Computed values

| Formula | Case | Functional | Remark | Initial-state Zn 1s core-level shift (CLS) from the mean Zn binding energy in the defect-free film [eV] | Defect-induced initial-state shift in the Zn 1s binding energy of the same atom [eV] |
|---|---|---|---|---|---|
| a-InGaZnO<sub>4</sub> (cooling rate 3 K/ps) | Zn atom (bonded to 4 O and 1 H; to 4 O without the defect; 2.18 Å from the defect) at an O vacancy holding one H (charge -1; as H on metal; the missing O was bonded to 1 In, 1 Ga and 2 Zn; nearest metals Ga at 1.2 Å, Ga at 1.7 Å, Ga at 2.8 Å, Zn at 3.0 Å and In at 3.3 Å) | r2SCAN | not checked against measurements; a learned potential made the glass; it may ionize in a larger cell; metals trap two of the electrons, and in HSE06 such forms are almost never as stable as charge +1; without the cell's charged background, about 0.2 eV higher per unit of positive charge; with the core hole its sign may differ | 0.28 | -0.02 |